formula, symmetry, system, theory, remark, result
C2 N3 Zr5, R-3m, [11-20]–[1-100] shear strain: +1.5%, DFT (PBEsol), -, DOS near E_F (about ±0.2 eV) 0.236 states/eV per atom; strain energy 1.470 meV per atom; tangential stress 2.570 GPa
zinc-blende SiGe, F-43m, +1.5% biaxial strain in the (001) plane, PET-MAD-S 1.6 (machine-learned potential), -, strain energy 3.903 meV per atom; mean in-plane stress σ_∥ (positive = tensile) 1.882 GPa
Cd2 Mg1 Se1 Te2, P3m1, "-2.4% [1-100] uniaxial strain, lateral dimensions fixed", DFT (PBEsol), -, theoretical lowest direct band-gap energy E_dir 0.771 eV
NbMoCSi, P3m1, on the lattice of WMoCSi, DFT-LDA, -, DOS near E_F (about ±0.2 eV) 0.701 states/eV per atom; Fermi-surface average of v_F 2.757 10⁵ m/s
Li1 Mn2 Na1 S4, Pm, ε_biax = -4.5% in the (001) plane, DFT (PBE), -, DOS near E_F (about ±0.2 eV) 0.409 states/eV per atom; spin polarization P close to the Fermi level 99.99 %; highest spin moment of any atom 3.762 μB; strain energy 14.72 meV per atom; mean in-plane stress σ_∥ (positive = tensile) -2.574 GPa
Ge1 O5 W1, I4mm, in the NbWO5 lattice, DFT (PBE), -, theoretical energy band gap 1.01 eV
Al1 O6 Sc1 Y2, P4/mmm, in the La2ScAlO6 lattice, SCAN, -, hole conductivity effective mass (directional harmonic mean) 1.091 m0
TaNbN2, Pm, -, DFT (PBE), -, volume 10.9 A^3/atom
S2 Ta1, -, "two-dimensional crystal, both in-plane lattice constants changed by -0.8%", PW91, -, DOS near E_F (about ±0.2 eV) 0.730 states/eV per atom
PbBrI, -, sheet, DFT (PBE), doubtful, E_vac − E_CBM 4.18 eV
Hf1 Pt3 Te8, C2/m, -, PBE+D3(BJ), -, bulk modulus K 54 GPa
N5 Nb1 Ti4, C2/m, uniaxially strained by -2% along [100], DFT (PBE), -, maximum first-shell bond length around niobium 2.182 angstrom; ⟨ε_⊥⟩ 0.571 %